Computed values

[r²SCAN+rVV10] Sn3SSe5 (No. 157), nanosheet, 2-layer (remark: doubtful): ionisation energy = 6.47 eV
[LDA] Mg2SnSiO6 (No. 146), gallium substitutional on silicon, on 1 of 4 sublattice sites: net spin magnetization integrated over the cell = 0.933 μ_B, largest local spin magnetic moment μ_spin = 0.078 μ_B